Simulation summary

At the hybrid DFT (HSE06) level, Ru3Pt (Pm-3m) (remark: without LO-TO splitting) shows a highest zone-center phonon of 193 cm⁻¹.

At the HSE06+BSE level, MgTe (Fm-3m) shows a refractive index at 589 nm with excitons of 3.418.

At the DFT (r2SCAN) level, FeGe (Pm-3m) shows a highest zone-centre vibration of the computed cell of 300.9 cm⁻¹.

At the DFT (PBEsol) level, YInO3 (Pnma) (+3% biaxial strain in the (001) plane, other dimensions held) shows a calculated smallest direct gap of 2.409 eV.

At the r²SCAN+D3(BJ)-ATM level, CsRb4I2Cl3 (Immm) shows a volume of 42.4 Å³ per atom.

According to SevenNet-l3i5 (machine-learned potential), CdMg2O3 (P-3m1) has a volume of 10.9 Å³ per atom.

According to rev-vdW-DF2, MgNiCuSn (F-43m) has a formation energy of -0.19 eV per atom.

According to OFR2, YB (R-3m) has a volume of 16.9 Å³ per atom.